DFT results

Within ωB97X-D3(BJ), gaseous ZrCl3(O2CH)⁺ (doublet, cation of: trichloro(formato)zirconium) is found to have a shortest central atom–ligand distance d(Zr–Cl) of 2.261 Å, a center-to-ligand d_max(Zr–Cl) of 2.426 Å, a centre-to-ligand Zr–O distance of 2.112 Å, a smallest angle between two Zr–Cl bonds at the same Zr atom of 65 deg, a widest angle at zirconium between two Zr–Cl bonds of 114 deg and a smallest Cl–Zr–O bond angle of 97 deg.

Within LAK on r²SCAN geometries, an O atom (bonded to 1 In and 2 Ga; 3.30 Å from the defect) at an O vacancy holding one H (charge -1; as H on metal; the missing O was bonded to 1 In and 2 Ga; nearest metals Ga at 1.6 Å, Ga at 2.2 Å, In at 2.5 Å, Ga at 2.7 Å and Ga at 3.5 Å) in In-Ga-Zn oxide (amorphous, 2:3:1 metal atomic ratio) (remark: such values missed their lab check; a learned potential made the glass; it may ionize in a larger cell; metals trap two of the electrons, and in HSE06 such forms are almost never as stable as charge +1) is found to have an electric quadrupole coupling constant C_Q of the O-17 nucleus of -3.44 MHz.

Within harmonic transition-state theory on optB88-vdW//rev-vdW-DF2, the surface reaction SiH3OH_ads → SiH3_ads + OH_ads over Ru(10-15) (remark: the same calculation in rev-vdW-DF2 missed its lab check on barriers; it probably has a faster way to split; only an estimate, as no saddle converged; a reactant or product has no intact minimum) is found to have a log10 kb (s⁻¹ per site, unit coverages) at 300 °C of 3.0.

Within RPBE ΔSCF on r²SCAN+rVV10 geometries, a W atom (in F4W; bonded to 4 F, and to Mo of the surface) of the adsorbed product of the step WF5* → WF4* + F* (earlier: WF6 dissociates at its bond to F) on bare (110)-oriented molybdenum surface (surface coverage 0.89 nm⁻²) (remark: not checked against measurements; the product may have lower forms; less sure for a transition metal in a compound) is found to have a ΔEB(W 4f7/2) relative to W bound to 6 F in WF6(g), with the adsorbate-free work function φ added to the Fermi-referenced EB of -7.88 eV.

C on O's site next to Si on Hf's site in HfO2 (space group Pca21) (in its lowest form at each charge) was studied in hybrid DFT (HSE06) (remark: the supercell may bias an open shell's anisotropy; not checked against measurements), where its change in charged-state formation energy at EF = VBM, q = +1, hydrostatic ΔV/V = -1.5% equals -27 meV, its change in charged-state formation energy at EF = VBM, q = +1, hydrostatic ΔV/V = +1.5% equals 10 meV, its change in defect formation energy at -2% biaxial strain in the (001) plane for charge state +1, with the Fermi level at the VBM equals 241 meV, its change in defect formation energy at +2% biaxial strain in the (001) plane for charge state +1, with the Fermi level at the VBM equals -292 meV, its change in defect formation energy at -1% strain under uniaxial stress along [100], charge state +1, Fermi level at the VBM equals 24 meV and its change in defect formation energy at +1% strain under uniaxial stress along [100], charge state +1, Fermi level at the VBM equals -31 meV.

Within HISS, the complex formed by scandium substituting for gallium and a gallium vacancy in alpha-gallium nitride (M_tot = 3 μ_B at q = 0, M_tot = 2 μ_B at q = -1) (remark: the spin is unsure; such barriers missed their lab check, and real ones can be far lower) is found to have an electron capture barrier from Marcus theory (initial charge state 0) of 0.85 eV and a ΔEb for h⁺ capture (Marcus), initial charge state -1 of 0.35 eV.

an O vacancy occupied by a single H atom in a-InGaZnO4 (two H–Zn bonds (1.69 Å, 1.77 Å), first O neighbour of H at 2.63 Å, defect in the 0 charge state) was studied in DFT (r2SCAN) (remark: a learned potential made the glass), where its net atomic charge of H from Bader analysis equals -0.42 e.

Within transition-state theory on rev-vdW-DF2//r²SCAN+rVV10, the etch step (*O)2SiF2 + HF(g) + H2O(g) → (*O)SiF3 + *OH + H2O(g) (HF breaking the Si-O back bond, with H2O as the proton's relay; once the site has reacted with 1 HF) on a-SiO2 with 4.1 OH/nm² (one Si at the site coordinated before the step to F at 1.57 and 1.57 Å and O at 1.61 and 1.61 Å, 1.45 nm² simulation cell) (remark: r2SCAN+rVV10 missed its lab check on barriers; one patch of a glass that a learned potential made; one site of one small amorphous model; the surface is metastable, as it has a lower form) is found to have a log10 k (k in s⁻¹) at 25 °C, starting from the adsorbed state of -1.8, a log10 k (k in s⁻¹) at 250 °C, starting from the adsorbed state of 3.8 and a log10 k (k in s⁻¹) at 600 °C, starting from the adsorbed state of 6.8.

Within transition-state theory on rev-vdW-DF2//r²SCAN+rVV10 (no better than guessing on published processes), the initial uptake of (cyclopentadienyl)trimethoxohafnium with no inhibitor on wurtzite CoO(0001) with 5.7 bridging OH per nm² (a model of cobalt's native oxide) versus amorphous SiO2 with 4.1 OH per nm² (precursor at 10 Pa) (remark: this method missed its lab check on sticking probabilities; first steps on ideal surfaces, not a film's selectivity; one patch of a glass that a learned potential made; the slab has a lower form; this approach missed its lab check on selectivity; this method nearly closes the oxide's gap) is found to have a decades of uptake selectivity, oxidised Co over SiO2, at 150 °C of 0.0, a decades of uptake selectivity, oxidised Co over SiO2, at 250 °C of 0.3 and a decades of uptake selectivity, oxidised Co over SiO2, at 350 °C of 1.6.

Within DFT (PBEsol), Pca21-phase ZrO2 doped with 3.12% La and 3.12% Gd (cation-site basis) and containing 1.56% compensating O vacancies (O-site basis) (no applied stress, one SQS realization with cell contents Zr30LaGdO63) (remark: not checked against measurements) is found to have a lattice constant a of 5.275 Å, a cell parameter b of 5.069 Å and a unit-cell dimension along the c axis of 5.106 Å.

Ag at the Σ11 (113)[1-10] symmetric tilt grain boundary in fcc Rh (one solute atom per 0.84 nm²) was studied in DFT (PBEsol) (remark: the same calculation in r2SCAN missed its lab check), where its segregation energy at the preferred site with respect to the substitutional position in bulk Rh (negative = exothermic) equals -0.35 eV.

(diisopropylamino)silane adsorbed on Cu (111), bare (surface cell area 0.88 nm², p = 10 Pa) was studied in transition-state theory on r²SCAN+rVV10, where its lg θeq for molecular adsorption at 250 °C, with no reactions considered equals -2.5.

Within HSE06 (partly with r²SCAN force constants) + T-matrix and Boltzmann transport, aluminum substituting for zinc in wurtzite zinc oxide (q = +1, defect density 1×10²⁰ cm⁻³, without phonon-carrier scattering, orientational average) (remark: the same calculation in r2SCAN missed its lab check on dopants that give free carriers; the defect's scattering is probably a little low) is found to have a phonon thermal conductivity at room temperature with mean free paths limited to 20 nm by boundary scattering of 9.80 W/(m K), a phonon thermal conductivity at room temperature with mean free paths limited to 100 nm by boundary scattering of 19.0 W/(m K) and a phonon thermal conductivity at room temperature with mean free paths limited to 1000 nm by boundary scattering of 32.6 W/(m K).

Within r²SCAN on HSE06 geometries, a manganese interstitial in diamond cubic silicon (space group Fd-3m) (charge 0, spin 3/2, about C3v symmetry, nucleus: Si with 4 Si at 2.32 to 2.38 Å and 1 Mn at 2.48 Å, 2.48 Å from the atom with the most spin) (remark: the isotropic part lacks core polarization) is found to have a ²⁹Si Fermi contact term of 2.23 MHz and an anisotropic HF interaction constant b for ²⁹Si (defined by A∥ = a + 2b) of 1.53 MHz.

Within ωB97M-V/SMD//B3LYP-D4 with no outer waters, the aqueous half-reaction [Sn(C2O4)(OH)4]²⁻ + 2 H⁺ + 2 e⁻ ⇌ [Sn(C2O4)(OH)2]²⁻ + 2 H2O (ligand, in any protonation state: oxalate) (remark: this method missed its lab check; the method's mean absolute error on like measurements is 0.49 V) is found to have a standard reduction potential vs. SHE of 0.03 V.

Within HSE06 ΔSCF on r²SCAN geometries, a Ga atom (neighbours O at 1.81, 1.84 and 1.92 Å; H at 1.60 Å; nearest metal Ga at 2.93 Å; 1.6 Å from the defect) at an O vacancy holding two H (charge 0; as two H on metals; the missing O was bonded to 1 In and 2 Ga; nearest metals Ga at 1.8 Å, In at 2.1 Å, Ga at 2.9 Å, Ga at 3.0 Å and Ga at 3.3 Å) in non-crystalline In-Ga oxide of metal composition In:Ga = 1:1 (remark: not checked against measurements; a learned potential made the glass; includes a lasting rearrangement of the glass) is found to have a Ga 2p core-level binding energy shift relative to the Ga average in the defect-free film of -0.33 eV.

A Zn atom (bonded to 4 O; 3.15 Å from the defect) at interstitial H (charge +1; as a hydroxyl; nearest metals Zn at 2.5 Å, Zn at 2.5 Å, Zn at 2.5 Å, In at 2.6 Å and Zn at 3.1 Å) in In-Ga-Zn oxide (amorphous, 1:3:6 metal atomic ratio) was studied in DFT (r2SCAN) (remark: not checked against measurements; a learned potential made the glass; without the cell's charged background, about 0.2 eV higher per unit of positive charge; with the core hole its sign may differ), where its Zn 1s binding energy shift without final-state effects, relative to the Zn average in the defect-free film equals 0.28 eV and its initial-state ΔBE(Zn 1s) vs. the same atom without the defect equals 0.03 eV.

the splitting of CCCHCC* into CHCC* and C2* on the scandium/silicon-terminated (010) face of ScSi (c the shortest axis, b the longest) was studied in rev-vdW-DF2, where its C–C distance at the transition state (breaking bond) equals 1.84 Å, its ν‡ (magnitude of the imaginary frequency, fixed slab) equals 318 cm^-1, its net adsorbate charge at the transition state from Bader analysis equals -3.67 e and its ΔE_ZPE‡ for the forward reaction equals -0.09 eV.

The (110) face of zirconium disilicide (space group Cmcm) (outer planes as cut: Si/Si/Si/Si at depths of 0.0/0.7/1.1/1.8 Å, axes: 3.7 × 14.8 × 3.7 Å) was studied in r²SCAN+rVV10//rev-vdW-DF2 (remark: not checked against measurements), where its surface energy (at mid-range chemical potentials) equals 2.03 J m-2.

one Pt atom on free-standing monolayer 1H-TaS2 with one S vacancy in the upper face (where it lands from below) was studied in rev-vdW-DF2 (remark: the same calculation in r2SCAN+rVV10 missed its lab check), where its signed height from the midplane of the layer, positive above equals -1.62 Å.

Within ωB97M-V/SMD//B3LYP-D4 with no outer waters, the aqueous conversion of [Pb(NH3)3(H2O)2]²⁺ (roughly square pyramidal, singlet) to [Pb(NH3)3]²⁺ (trigonal pyramidal, singlet) (balanced with H2O(l)) (remark: not checked against measurements) is found to have a Gibbs energy change under standard-state conditions at 25 °C of -7.5 kJ/mol.

Within r²SCAN+rVV10, the antipolar Pbca phase of ZrO2 with Sc substituted on 6.25% of the cation sites and 1.56% of the O sites vacant for charge compensation (epitaxially strained to the (111) plane of the polar phase at 0% biaxial strain, in its own lowest-energy orientation, single Zr30Sc2O63 SQS) is found to have a cell volume per cation of 33.74 Å3 and a σin-plane, mean (+ tensile, − compressive) of 0.7 GPa.

Within ωB97M-V//PBE0-D3(BJ), the gas-phase reaction SbMe2(NEtMe) → SbMe2 + NEtMe (remark: not checked against measurements) is found to have a bond dissociation enthalpy at 298 K of 217.1 kJ/mol, a reaction free energy at 298 K and 1 bar of 161 kJ/mol, a reaction free energy at 500 K and 1 bar of 122 kJ/mol and a reaction free energy at 700 K and 1 bar of 84 kJ/mol.

Within r²SCAN+rVV10, the reaction Hf-N + H2O → Hf-OH + H-N of one molecule with one Hf-N bond in non-crystalline Hf2Si2O5N2 (at one 2.08 Å bond picked for a low transition state and for a low product, with the attacked Hf bonded to 3 N and 2 O, and the leaving N to 1 Si and 2 Hf at angles of 97° and 117° to the bond, in the product) (remark: a learned potential made the glass; other bonds change too; the attacked bond doesn't fully break) is found to have an internuclear distance r between the attacked hafnium and the leaving nitrogen of 2.26 Å, a Hf–O_mol distance at the attacked Hf of 2.22 Å, an O–H distance (O from the molecule, H the transferred atom) of 4.05 Å and a N(leaving)–H(transferred) distance of 1.04 Å.